Simulation summary

Li$_5$Ni (space group No. 189) / HSE06 hybrid DFT / lowest optical phonon at the zone centre (negative if imaginary) 111.3 cm⁻¹
TaVO$_5$ (space group No. 2) / PET-MAD-S 1.6 (machine-learned potential) / lowest optical phonon at the zone centre (negative if imaginary) 56.51 cm⁻¹
AgBiF4 (space group I41/amd) / PBEsol+D3 / lowest optical phonon at the zone centre (negative if imaginary) 80.98 cm⁻¹
BiSbTe$_2$Br$_2$ (space group No. 6), lattice parameters set to BiSbTe$_2$I$_2$ values / optB88-vdW / lowest optical phonon at the zone centre (negative if imaginary) 42.48 cm⁻¹